Calculated properties

According to DFT (PBE), half-Heusler MgAuSn has a formation energy of -0.45 eV atom⁻¹. According to r²SCAN+rVV10, TlYZrS6 [C2/m] has a formation energy of -1.41 eV atom⁻¹.